Computed values

formula & space group & system & functional & calculated smallest direct gap [eV] \\
\hline
CsScMo$_2$O$_8$ (cesium scandium double molybdate) & P-3m1 & -0.5% uniaxial strain along [1-100] & HSEsol & 5.077 \\
PtPdSe3S & P21 & +1.5% uniaxial strain along [010] & HSE06@PBE & 1.362 \\